Simulation summary

Calculations on Ca3 O8 Ta2 (C2/c, No. 15) with r2SCAN yield an orientation-averaged linear CTE (100 K) of 3.5 ppm/K, an orientation-averaged linear CTE (200 K) of 6.5 ppm/K, an orientation-averaged linear CTE (300 K) of 8.0 ppm/K, an orientation-averaged linear CTE (400 K) of 8.7 ppm/K and an orientation-averaged linear CTE (500 K) of 9.1 ppm/K.